Calculated properties

Formula & Symmetry & Case & Functional & Remark & log₁₀ ceq (dissolved I atoms per host atom, T = 100 °C) & log₁₀ ceq (dissolved I atoms per host atom, T = 400 °C) & log₁₀ ceq (dissolved I atoms per host atom, T = 800 °C) \\
\hline
TaN & P-6m2 & interstitial iodine atom, I pushes one N aside and takes its lattice position, I2 atmosphere at 1 bar, barring compound formation & RPBE on rescaled r2SCAN geometries & not checked against measurements; the small cell strains the interstitial, raising its energy & -213.8 & -120.9 & -77.7 \\